According to r²SCAN, v(S)^0 (site 1 of 4) in SnCd4S4Se (Cm) (cell size N_atoms = 30) (remark: doubtful: the average over energy may be far from the value at the Fermi level itself, and can even change the other way) has a density of states within about 0.4 eV of the Fermi energy of 0.058 states/eV per atom.